First-principles data

formula & space group & theory & Bi³⁺ ¹S_0 → ³P_1 absorption energy [eV] \\
\hline
LiLa2YTa2O8F4 & P2/c & r2SCAN with spin-orbit coupling, ΔSCF scaled to measurement & 4.80 \\
YSc3O6 & #206 & r2SCAN with spin-orbit coupling, ΔSCF scaled to measurement & 3.24 \\
CaLaTaO4F2 & #2 & r2SCAN with spin-orbit coupling, ΔSCF scaled to measurement & 4.75 \\
LiLa3Ta2O8F4 & #15 & r2SCAN with spin-orbit coupling, ΔSCF scaled to measurement & 4.47 \\